At the TM level, $\mathrm{V_{Ir}}^{×}$ in orthorhombic In$_3$Ir in #63 (supercell of 24 atoms, under indium-rich conditions) (remark: doubtful: it includes the strain energy of another functional's geometry) shows an E$_{form}$ of 0.38 eV.
According to rev-vdW-DF2, the (10-10) surface of Sr2Cu3Al6 in P-62m (20.1 Å film) (remark: doubtful) has a density of states N(E) averaged over approximately E$_F$ ± 0.2 eV of 0.359 states/eV per atom.